Simulation summary

BN (space group F-43m), Zn on B's site, in its lowest form at each charge | DFT-HSE06 (remark: not checked against measurements) | change in defect formation energy at -1.5% volumetric strain under hydrostatic deformation, charge state +1, Fermi level at the VBM 364 meV | change in defect formation energy at +1.5% volumetric strain under hydrostatic deformation, charge state +1, Fermi level at the VBM -355 meV | change in defect formation energy at -2% biaxial strain in the (001) plane, most favorable orientation, charge state +1, Fermi level at the VBM 711 meV | change in defect formation energy at -1% strain under uniaxial stress along [110] for charge state +1, most favorable orientation, Fermi level at the VBM 208 meV | change in defect formation energy at +1% strain under uniaxial stress along [110] for charge state +1, most favorable orientation, Fermi level at the VBM -198 meV
TiN (space group Fm-3m), random distribution of Si on the Ti sublattice, mean over directions with stationary atoms, defect-to-lattice-site ratio 2.9:100, or 6% of the titanium positions | LDA + Kubo-Greenwood on PBEsol geometries (remark: not checked against measurements) | ρ0 28.9 μΩ·cm | ρ_res/c (c = defect concentration) 10 μΩ cm per % of sites
amorphous HfO2 film surface with an areal OH density of 6.7/nm², reaction O-H* + HfCpCl3 → O-HfCl3* + CpH (HfCpCl3 = trichloro(cyclopentadienyl)hafnium), 1.19 nm² supercell, gas pressure 10 Pa | transition-state theory on r²SCAN+rVV10 (remark: this method missed its lab check on sticking probabilities; one patch of a glass that a learned potential made) | Arrhenius activation energy of the reaction from the adsorbed state at 250 °C 1.01 eV | log10 of the prefactor of the reaction from the adsorbed state in s⁻¹ at 250 °C 13.4 | log10(k/s⁻¹) from the adsorbed state at 250 °C 3.7 | log10 of the rate constant of the reverse reaction in s⁻¹ at 250 °C 8.8 | decadic logarithm of the reaction probability per incident molecule at 250 °C 0.0
bcc-W(110)/C40-NbSi2(0001) heterointerface, listed bottom to top, common cell with 11:4 surface unit cells, peak strain 2.1%, successive crystals' close-packed directions rotated 11° | RPBE (remark: the same calculation in r2SCAN missed its lab check; an idealized interface) | work of adhesion between the lower W and the upper NbSi2 3.90 J/m2
amorphous In-Ga-Zn-O (In:Ga:Zn = 5:1:3), Zn atom (neighbours O at 1.92, 1.97, 1.98 and 2.17 Å; nearest metal In at 2.91 Å), no defects, quench #4 | r²SCAN ΔSCF (remark: not checked against measurements; a learned potential made the glass) | Zn 2p BE shift vs. mean Zn BE of the defect-free film 0.57 eV
hexagonal La2O3 (space group P-3m1), interstitial H, net spin 1 μB at charge 0 and 0 μB at charge -1, in a metastable form at charge 0 | HISS (remark: one charge is never the lowest (negative U); the host also self-traps holes; such barriers missed their lab check, and real ones can be far lower) | classical thermal barrier for hole capture from the 1D configuration-coordinate model, starting charge state -1 0.20 eV | Marcus hole-capture barrier, q = -1 0.14 eV
gas-phase addition of NH3 to MoO2I2 to form Mo(NH2O)(OH)I2 | PW6B95-D3(BJ)//ωB97X-D3(BJ) (remark: not checked against measurements; part of the path wasn't followed, so the barrier may be higher) | enthalpy of the transition state at 298 K relative to the separated reactants for step 1 of 2 on the triplet pathway 266.5 kJ/mol
gas-phase dissociative ionization e⁻ + Ir(CO)(CNMe) → Ir(CO) + CNMe⁺ + 2 e⁻, CNMe: methyl isocyanide | B2GP-PLYP-D3(BJ)//ωB97X-D3(BJ) (remark: not checked against measurements) | 0 K thermochemical threshold energy 13.71 eV
w-AlN, Ba dopant on an Al site, -1 charge state, 1 × 10²⁰ defects per cm³, excluding scattering by free carriers, isotropic average | HSE06 (partly with r²SCAN force constants) + T-matrix and Boltzmann transport (remark: the same calculation in r2SCAN missed its lab check on dopants that give free carriers; from a small supercell, whose images affect the defect strongly) | lattice thermal conductivity at 300 K with defect scattering from the mass difference only 133 W m⁻¹ K⁻¹
clean (0001) facet of Ru, trimethylaluminium adsorbed on a full inhibitor layer of bis(dimethylamino)dimethylsilane (bound by SiMe2(NMe2)2 → SiC6H17N2* + ½ H2; 1.9 per nm²), less one molecule per cell,, 1.57 nm² supercell, gas pressure 10 Pa | transition-state theory on optB88-vdW//r²SCAN+rVV10 (remark: not checked against measurements; with estimated vibrations) | log10(equilibrium coverage) of the molecularly adsorbed species at 250 °C, as a fraction of sites and with reactions neglected 0.0
gas-phase reaction TaCl4(OSiH3) → TaCl3(OSiH3) + Cl | a collision-limit estimate on ωB97M(2)//PBE0-D3(BJ) (remark: not checked against measurements) | log10 of the upper-bound first-order rate constant (s⁻¹) in the high-pressure limit at 200 °C -24.0 | log10 of the upper-bound first-order rate constant (s⁻¹) in the high-pressure limit at 300 °C -16.8 | log10 of the upper-bound first-order rate constant (s⁻¹) in the high-pressure limit at 400 °C -11.7
SiF4 adsorbed on Si-terminated TaSi2(10-12) | optB88-vdW//rev-vdW-DF2 (remark: the same calculation in rev-vdW-DF2 missed its lab check on binding energies) | harmonic free energy of adsorption at 10 Pa and 200 °C 0.77 eV | harmonic free energy of adsorption at 10 Pa and 300 °C 0.98 eV | harmonic free energy of adsorption at 10 Pa and 400 °C 1.18 eV
a rearranged form of bare β-Ga2O3(010), after replacing 0.7 O per nm² by 2 F each, 1.37 nm² cell | r²SCAN+rVV10 (remark: a rebuilt layer, which a real surface needn't reach) | VBM of the upper half of the slab vs. vacuum -7.04 eV | E_LUMO − E_vac for the upper half of the slab -5.00 eV
H-occupied O vacancy in amorphous In-Ga oxide with In:Ga = 1:2, averaged over sites, Fermi level at EC, chemical potentials from ½O2 and ½H2 | HISS (remark: a learned potential made the glass; not checked against measurements; some of its traps are shallow in r2SCAN, and may ionise in a larger cell) | ΔEf (charge -1) 4.49 eV
uncovered (110) face of molybdenum, surface Mo atom (bonded to H and 10 Mo; level with the adsorbate-free surface's top heavy atom; one of 2 alike) beside the adsorbed product of the step SiH4 → SiH3* + H*, surface coverage 0.89 nm⁻² | PBEsol ΔSCF on r²SCAN+rVV10 geometries (remark: its lab check passed, but had no case like this; the product may have lower forms) | Fermi-referenced Mo 3d5/2 XPS binding energy calibrated to a single measured peak 227.71 eV | Mo 3d5/2 relative binding energy (substrate line set to zero) -0.19 eV
amorphous SiO2 network averaging 1/6 OH group per Si atom (model stoichiometry Si36O75H6), one Kr atom, at one cell's limiting aperture, a ring window of 12 Si and 12 O atoms, centered 2.28 Å from the closest atom of the undeformed glass, nearest contact Kr–O 2.83 Å | r²SCAN+rVV10 (remark: the glass is a bond-switching model) | hop length 3.9 Å | maximum host-atom displacement between the endpoints of the migration step 0.9 Å | energy barrier for that single jump from its higher-energy side at coarser settings 0.05 eV | single-hop migration barrier from the deeper site (coarser settings) 0.98 eV